First-principles data

LAK on r2SCAN geometries predicts that an In atom (neighbours O at 2.07, 2.09, 2.14, 2.24 and 2.28 Å; nearest metal In at 3.23 Å; 2.23 Å from the defect) at an O vacancy holding one H (charge 0; as H on metal; the missing O was bonded to 1 In, 1 Ga and 2 Zn; nearest metals In at 1.7 Å, In at 2.2 Å, In at 2.3 Å, Zn at 2.9 Å and Ga at 3.4 Å) in a-In–Ga–Zn–O with cation ratio In:Ga:Zn = 4:2:3 (remark: not checked against measurements; a learned potential made the glass; the isotropic part lacks core polarization; this form is never the stable one in HSE06) has a ¹¹⁵In Fermi contact hyperfine coupling of -1.9 MHz, an A_min(¹¹⁵In) (hyperfine principal value of smallest magnitude) of -11.7 MHz, a principal ¹¹⁵In hyperfine coupling constant of intermediate magnitude of -13.6 MHz and a ¹¹⁵In HFCC (largest-magnitude principal component) of 19.6 MHz.
LAK on r2SCAN geometries predicts that a Ga atom (bonded to 4 O; 3.90 Å from the defect) at an O vacancy holding one H (charge +1; as H on metal; the missing O was bonded to 1 In and 2 Zn; nearest metals Zn at 2.0 Å, In at 2.1 Å, Zn at 2.3 Å, Ga at 2.8 Å and Ga at 3.0 Å) in a-InGaZnO4 (remark: such values missed their lab check; a learned potential made the glass) has a C_Q(⁷¹Ga) of 11.1 MHz.
PBE0-D3(BJ)//ωB97X-D3(BJ) gives the reaction MgF(NH2)(g) + e⁻ → Mg(NH2)⁺(g) + F⁻(g) + e⁻ (remark: not checked against measurements) a thermodynamic threshold (T = 0 K) of 9.81 eV.
RPBE predicts that Al_5 cluster on bare TaN(100) with a distorted cubic structure of the substrate (unreacted with the surface) (remark: the same calculation in r2SCAN+rVV10 missed its lab check; a larger cell may hold a lower, longer shape; a soft, vacancy-free slab, unlike the real crystal) has an energy of the heaped or upright form less the flat-lying form of -0.09 eV.
PBEsol (partly with r2SCAN force constants) + T-matrix and Boltzmann transport gives substitutional Co in diamond cubic silicon (neutral, 1 unpaired electron, 1e20 defects/cm³) (remark: the same calculation in r2SCAN missed its lab check; leaves out scattering by the defect's spin or reorientation; rough, as its electronic state depends on the k-points) a κ_L reduction at room temperature of 69 % and an increase in thermal resistivity at room temperature of 17 m K/kW.
RPBE on rescaled r2SCAN geometries gives Cl bound to the N vacancy in ditantalum nitride (Ta2N) (space group P-31m, #162) (the lowest of the inequivalent N sites, Cl next to 6 Ta, including the vacancy's formation, Cl taken from Cl2 gas, removed N referred to the pure element) (remark: not checked against measurements) a solution energy without ZPE correction of 5.95 eV and a ΔE_sol (with r2SCAN ZPE correction) of 6.00 eV.
RPBE//r2SCAN+rVV10 predicts that the reaction OH(surface) + HCl(g) → Cl(surface) + H2O(g) on (010) surface of β-Ga2O3, hydroxylated with 5.8 terminal and 5.8 bridging OH groups per nm², following replacement of 8.7 of these groups per nm² with chlorine atoms (1.37 nm² cell) (remark: not checked against measurements; a rebuilt layer, which a real surface needn't reach) has an integral reaction energy at this coverage, averaged from zero coverage of -0.18 eV and an average ΔE of reaction over the coverage range from 5.8 per nm² to the present coverage of 0.05 eV.
HSE06 + Boltzmann transport with a constant mean free path gives KAg2 (space group P63/mmc) (r2SCAN structure) (remark: the same calculation in r2SCAN missed its lab check) a normal Hall coefficient at 295 K (low field along a, negative for n-type conduction) of -0.950 ×10⁻¹⁰ m³/C, a low-field ordinary Hall coefficient R_H at 295 K for B ∥ c of -4.51 ×10⁻¹⁰ m³/C and a low-field ordinary Hall constant at 295 K, averaged over field directions (positive if hole-like) of -2.14 ×10⁻¹⁰ m³/C.
r2SCAN+rVV10//rev-vdW-DF2 predicts that the H-elimination step cyclo[CH2CH2CH2CH2CH]* → cyclo[CH2CH2CH2CHCH]* + H* on a Ti5Si3(0001) slab with Si/Ti termination (remark: the same calculation in rev-vdW-DF2 missed its lab check; run without spin, with rev-vdW-DF2's change with spin added; the program warned about an electronic state) has a forward activation barrier from the adsorbed reactant of 0.90 eV.
optB88-vdW//rev-vdW-DF2 predicts that vanadium(III) chloride (VCl3) (space group R-3, #148) (remark: not checked against measurements; has imaginary modes; open d shells are described poorly without a U) has a free energy of formation at 200 °C from solid vanadium and Cl2 gas at 1 bar, with harmonic phonons of -1.206 eV per atom, a free energy of formation at 300 °C from solid vanadium and Cl2 gas at 1 bar, with harmonic phonons of -1.147 eV per atom and a free energy of formation at 400 °C from solid vanadium and Cl2 gas at 1 bar, with harmonic phonons of -1.089 eV per atom.
PBEsol on r2SCAN geometries gives an added Ni atom in a-SiN:H (H content 20 at.%) (charge 0, mean over cells' lowest sites) (remark: not checked against measurements; the glass is a bond-switching model; the glass settled further in some cells) a solution energy referenced to bulk Ni of 1.02 eV and an insertion energy relative to an isolated Ni atom of -4.44 eV.
transition-state theory on r2SCAN+rVV10 with PBEsol's prefactor gives O/Pd(111) (single adatom) (remark: this method missed its lab check on barriers; the slab's magnetism may be an artefact) a k_hop per path along the easiest direction (T = 25 °C) of 6300 s⁻¹, a k_hop per path along the easiest direction (T = 100 °C) of 430000 s⁻¹, a k_hop per path along the easiest direction (T = 250 °C) of 5.4e+07 s⁻¹ and a k_hop per path along the easiest direction (T = 400 °C) of 7.9e+08 s⁻¹.
DFT (r2SCAN) gives P63mc ZnO containing 1.2×10²¹ cm⁻³ of Nb_Zn substitutional defects (2.78% of Zn sites) (periodic array of neutral dopants, at the undoped r2SCAN lattice, site symmetry m, no spin-orbit coupling) (remark: not checked against measurements; another form is close in energy, and other methods may prefer it; dopant states pin the Fermi level, so the carrier count is an estimate) an E_F − E_CBM of 1.330 eV.
ωB97M-V without VV10//ωB97X-D3(BJ) gives gaseous GeH2 (name: germylene) (remark: not checked against measurements) an α_iso (static, electronic) of 5.60 Å^3.
ωB97X-D3(BJ) gives the gas-phase reaction Hf(CH3)2Cp2 + cyclo[NHSiH2NHSiH2] → Hf(cyclo[NSiH2NHSiH2])(CH3)2Cp + CpH (second reactant: a molecular model of a silazane ring of two Si; surface modeled: silicon nitride) (remark: a structure keeps a stray imaginary mode) an activation entropy ΔS‡ at 298 K and 1 bar for the singlet pathway from isolated reactants of -180.9 J/(mol K) and a zero-point energy of the singlet transition state relative to the separated reactants of -9.9 kJ mol⁻¹.
transition-state theory on HSE06-D3(BJ)//r2SCAN+rVV10 predicts that the reaction C2H5O* + H2 → EtOH + H* at a full inhibitor layer of ethanol (bound by EtOH + OH* → C2H5O* + H2O; 3.4 per nm²) on amorphous SiO2 with 4.1 OH per 100 Å² of surface (1.45 nm² cell, gas at 10 Pa) (remark: r2SCAN+rVV10 missed its lab check on layers' densities and losses; one patch of a glass that a learned potential made; the slab has a lower form) has an Arrhenius desorption energy E_des of the gaseous product, T = 250 °C of 0.34 eV and a base-10 logarithm of the product desorption rate constant in s⁻¹ at 250 °C of 12.7.
ωB97M-V//ωB97X-D3(BJ) predicts that O⁻ formation from gas-phase MoOF⁻ by neutral loss of MoF (remark: not checked against measurements; unsure, as CCSD(T) disagrees) has a D(0 K) of 6.23 eV.
one-shot HSE06 on r2SCAN+rVV10 orbitals and geometries predicts that an unsupported (101) nanosheet comprising 8 cationic layers of orthorhombic Pca21-HfO2 (polar axis c, with 4 H2O taken up on each face per 36 Å² cell) (remark: the same calculation in r2SCAN+rVV10 missed its lab check; includes the effect of the field from its faces' net charge; it may have no barrier to the lower form; only metastable) has a binding energy per adsorbed H2O relative to the pristine film (negative for favorable binding) of -1.199 eV.
r2SCAN+rVV10 gives the removal of one surface atom as AlCl3(g) on AlN(10-10), with one OH on each top Al and one H on each top N, after adsorbing 4.3 HCl per nm² (0.93 nm² cell) (remark: not checked against measurements; a rebuilt layer, which a real surface needn't reach; an upper bound; the starting surface has a lower form) an energy required for removal at the least strongly held site found, any ligands being taken from the surface of 5.32 eV.
optB86b-vdW predicts that monolayer ZrS2 on monolayer GaSe in parallel alignment, on sliding from AbbA BcA to AbbA CaB registry (sites lettered from the bottom, anions in capitals, strained to a common lattice) (remark: not checked against measurements; sensitive to the choice of valence shells) has an interlayer binding energy (in AbbA BcA stacking) of 20.36 meV/Å², a sliding barrier (out of AbbA BcA stacking) of 20.78 meV per unit cell, a sliding barrier per area (out of AbbA BcA stacking) of 1.741 meV/Å², a sliding barrier (out of AbbA CaB stacking) of 6.14 meV per unit cell and a peak interlayer shear stress (out of AbbA BcA stacking) of 347 MPa.
harmonic transition-state theory on optB88-vdW//rev-vdW-DF2 predicts that Cl elimination from adsorbed cyclo[C(CH2CH3)(SiCl2)CHCHCHCH] to adsorbed cyclo[C(CH2CH3)(SiCl)CHCHCHCH] plus adsorbed Cl on the Si-terminated NiSi2(111) surface (remark: the same calculation in rev-vdW-DF2 missed its lab check on barriers) has a lg(k_fwd/s⁻¹) at 200 °C of 4.1, a lg(k_fwd/s⁻¹) at 300 °C of 5.6, a lg(k_fwd/s⁻¹) at 400 °C of 6.7 and a log10 of the reverse reaction rate per site in s⁻¹ at unit coverages and 300 °C of 2.4.
DD-PBE0 on HSE06 geometries gives a Cu substitutional on Si in sinoite (disilicon dinitride oxide) (charge -2, spin 1/2, about C1 symmetry, nucleus: Cu with 1 O at 1.85 Å and 3 N at 1.89 to 2.02 Å, part of the defect and with the most spin) an integrated spin magnetization in the atom's Voronoi volume of 0.795 electrons.
harmonic transition-state theory on rev-vdW-DF2 gives CHCHC* → CHCC* + H* on the Sc/Si-terminated ScSi(010) surface (lattice constants c < a < b) (remark: this method missed its lab check on barriers; the program warned about an electronic state) a log10 of the reverse reaction rate per site in s⁻¹ at unit coverages and 300 °C of 2.3.
DFT (PBEsol) gives wurtzite-structure GaN with 33.3% of its cation sites occupied by Lu (stress-free, one quasi-random Ga32Lu16N48 cell, uniform polarization reversal through the layered hexagonal structure) (remark: not checked against measurements) an energy barrier for polarization reversal of 217.5 meV per formula unit, a total energy change on polarization reversal with the dopant configuration frozen of 1.4 meV per formula unit and a half the switched polarization along c of 111.7 μC/cm2.
DFT (LDA) predicts that wurtzite Al0.67Sc0.33N carrying Ti on the cation sublattice at 2.08% site occupancy and C on the anion sublattice at 2.08% site occupancy (stress-free, one quasi-random Al31Sc16TiCN47 cell) (remark: the same calculation in r2SCAN+rVV10 missed its lab check) has a square of the thickness-mode electromechanical coupling factor k_t of 28.0 %.
optB86b-vdW on r2SCAN geometries predicts that vacancy-mediated migration of Pd in scandium trialuminide (Al3Sc) (space group Pm-3m, #221) (on Al's site, paired with a vacancy of Al) (remark: the same calculation in r2SCAN missed its lab check) has a diffusion activation energy at constant vacancy concentration of 1.42 eV.
rev-vdW-DF2//r2SCAN+rVV10 gives the reaction MoCl5 → MoCl4* + Cl* on Pt(111) (clean surface) (1.07 nm² cell) (remark: r2SCAN+rVV10 missed its lab check on barriers; includes a change of the surface's moments; its electronic state is in doubt) an E_a from the adsorbed state of 0.16 eV.
HISS gives a regular Si-Si bond with added 2 F near the interface of SiO2 on Si(001) (model 2) (1.9 Å into the Si from interface 1) (remark: one site in one model; not checked against measurements) a ΔE_pass (molecular F2 reference, E_F at Si midgap, negative if exothermic) of -8.39 eV and a passivation reaction energy (negative if exothermic) from 2 HF, releasing H2 (Fermi level at mid-gap of Si) of -2.31 eV.
HSE06 ΔSCF gives an As atom (bonded to 1 Ga at 2.48 Å and 3 In at 2.62 to 2.63 Å; 0.8 Å into the In0.5Ga0.5As from the interface) in a stack of fully strained In0.5Ga0.5As on (001) InP (remark: atoms' shifts narrowly missed their lab check; one small model of the interface; the alloy is an ordered stand-in) an E_B − ⟨E_B⟩ for As 3d (average taken inside the In0.5Ga0.5As) of -0.04 eV.
ωB97M-V//ωB97X-D3(BJ) gives the gas-phase dissociation HfCl3(OEt)⁺ → HfCl2(OEt) + Cl⁺ (remark: not checked against measurements) a D(0 K) of 7.97 eV.
CCSD(T)//ωB97X-D3(BJ) gives the electron-attachment-induced cleavage of vapor-phase CoOCl2 into neutral CoOCl and the atomic chlorine anion (remark: not checked against measurements; some of this molecule's thresholds have a large triples correction) a thermodynamic threshold (T = 0 K) of -1.67 eV.
HSE06 on r2SCAN+rVV10 geometries predicts that niobium-doped 2H-WS2 (P63/mmc) at a doping level of 5.7×10²⁰ atoms/cm³ (3.12% W-site substitution) (bulk layered crystal, periodic array of neutral dopants, at the undoped r2SCAN+rVV10 lattice, no spin-orbit coupling) (remark: not checked against measurements) has a number of free holes contributed by each dopant atom of 1 and a calculated undoped host band gap of 1.576 eV.